Calculated properties

formula, symmetry, case, theory, valence band maximum below the vacuum level [eV]
barium yttrium zinc oxide BaY2ZnO5, "Pnma, #62", "(100) slab, terminated by 2 O, with Y beneath, from the bulk band edges", r2SCAN meta-GGA, 4.3
barium strontium tungsten oxide Ba2SrWO6, "I4/m, #87", "(001) slab, O-terminated, with 2 Ba beneath, from the bulk band edges", r2SCAN meta-GGA, 4.3
Cd2Ge2As3P, "C2, #5", "(11-1) slab, P-terminated, with CdGe beneath, from the bulk band edges", r2SCAN+rVV10, 5.0
K3HSe2O8, "C2/c, #15", "(100) slab, K-terminated, with 2 O beneath, from the bulk band edges", HSE06 hybrid DFT, 6.8
CaTiO3, Cmcm, "(001) surface, ending in Ca2O2 over O, from the bulk band edges", HSE06 hybrid DFT, 4.9
wolframite-type ScNbO4, P2/c, "(001) surface, ending in O over O and ScNb, from the bulk band edges", HSE06 hybrid DFT, 8.2